KIrF6 (potassium iridium fluoride) [R-3m, rhombohedral], (11-20) surface plane, t_film = 11.4 Å | HISS | ionization potential: 9.56 eV
Nb2CSb [R-3m, rhombohedral], tin incorporated on the antimony sublattice (Sn_Sb), 1 out of 13 | HSE06 (remark: doubtful) | substitution energy: 0.13 eV
intermetallic Ti6V6MnCu2 [Fmmm, orthorhombic] | r2SCAN+rVV10 | density of states within about 0.4 eV of the Fermi level: 1.154 states/eV per atom
intermetallic Co3Cu5 [R-3m, rhombohedral], (11-20) surface plane, t_film = 4.9 Å | PBEsol | surface energy: 2.25 J/m2
Pt2Cu3 [Pm] | SG4 | density of states within about 0.4 eV of the Fermi level: 0.584 states/eV per atom
Ga2GeTe [I-42d, tetragonal] | r2SCAN+rVV10 | hole mass (harmonic mean over directions): 0.090 m_e
Cr6GaGe (chromium gallium germanide) [Pm-3, cubic], lead incorporated on the gallium sublattice (Pb_Ga), 1 out of 4 | HSE06 (remark: doubtful: it includes the strain energy of another functional's geometry) | substitution energy: 3.12 eV
intermetallic MnPtNi4 [P2/m, monoclinic] | r2SCAN+rVV10 | volume: 11.8 Å³/atom